Simulation summary

Task: estimate the DFT (r2SCAN) result for Heusler Co2FeGe in Fm-3m.
Answer: volumetric mass density 8.83 g/cm^3, energy above the lowest-energy combination of other phases -23 meV/atom, cohesive energy E_c 4.69 eV/atom and density of states at the Fermi level 0.15 per eV per atom

Task: estimate the DFT (r2SCAN) result for Cd₂BeTe₃ in Imm2.
Answer: volumetric mass density 5.59 g/cm^3, energy above the lowest-energy combination of other phases 32 meV/atom and cohesive energy E_c 2.63 eV/atom

Q: What does r²SCAN+rVV10 give for Pt₆AuSb in Fm3̄m?
A: The volumetric mass density is 19.36 g/cm^3, the energy above the lowest-energy combination of other phases is 34 meV/atom, the cohesive energy E_c is 5.50 eV/atom and the density of states at the Fermi level is 0.80 per eV per atom.

Q: What does DFT (r2SCAN) give for YScAl2O6 in Pmn21?
A: The volumetric mass density is 4.83 g/cm^3 and the cohesive energy E_c is 6.83 eV/atom.

Q: What does r²SCAN+rVV10 give for copper monoiodide (CuI) in P4̄3m?
A: The volumetric mass density is 6.11 g/cm^3 and the cohesive energy E_c is 2.95 eV/atom.
In experiments on CuI (F-43m), the density is 5.63 g/cm³ (298 K) and the cohesive energy is 2.65 eV per atom.

Q: What does DFT (r2SCAN) give for DyMnSi in Pnma (non-spin-polarized)?
A: The volumetric mass density is 7.93 g/cm^3 and the density of states at the Fermi level is 0.819 per eV per atom.

Q: What does DFT (r2SCAN) give for HfTa₂BeB₅ in C2?
A: The volumetric mass density is 11.61 g/cm^3, the energy above the lowest-energy combination of other phases is 22 meV/atom, the cohesive energy E_c is 7.16 eV/atom and the density of states at the Fermi level is 0.20 per eV per atom.

Task: estimate the r²SCAN+rVV10 result for barium zinc fluoride (BaZnF₄) in Cmc2₁.
Answer: volumetric mass density 5.33 g/cm^3, energy above the lowest-energy combination of other phases 6 meV/atom and cohesive energy E_c 4.69 eV/atom